amorphous-phase InGaZnO4, O atom (bonded to 1 Ga and 2 Zn; 2.84 Å from the defect) at an O vacancy holding two H (charge +2; as one H on metal and a hydroxyl; the missing O was bonded to 3 In and 1 Ga; nearest metals In at 2.1 Å, In at 2.2 Å, Ga at 2.3 Å, In at 2.4 Å and Ga at 3.4 Å) / r2SCAN (remark: not checked against measurements; a learned potential made the glass; without the cell's charged background, about 0.2 eV higher per unit of positive charge; with the core hole its sign may differ) / ΔEB(O 1s, initial state) with respect to the pristine-film O average: -0.30 eV / initial-state oxygen 1s core-electron binding energy minus that of the same atom without the defect: -0.02 eV